First-principles data

K3Sc2AlSb3H3 in R3 was studied in MS1, where its volume equals 29.2 Å3/atom.
Within r²SCAN, Ba2AuIn3 in Cm is found to have a volume of 31.1 Å3/atom.
Zr2PtAu in P4/mmm was studied in MS-PBEl (remark: doubtful: it relaxed to a cell whose proportions differ from the given one's by over 8%), where its volume equals 18.8 Å3/atom.
BaPdLiGa in R3m was studied in r²SCAN, where its volume equals 24.5 Å3/atom.